Simulation summary

Task: estimate the r²SCAN result for an O atom (bonded to 1 Ga and 3 Zn; 2.97 Å from the defect) at an O vacancy holding one H (charge -1; as H on metal; the missing O was bonded to 2 Ga and 1 Zn; nearest metals Ga at 1.8 Å, Ga at 1.9 Å, Zn at 2.4 Å, Zn at 3.1 Å and Zn at 3.3 Å) in underdense amorphous InGaZnO₄ of density 5.24 g/cm³ (remark: such values missed their lab check; a learned potential made the glass; metals trap two of the electrons, and in HSE06 such forms are almost never as stable as charge +1).
Answer: ¹⁷O quadrupole coupling C_Q (eQV_zz/h) 2.17 MHz and EFG asymmetry parameter η 0.36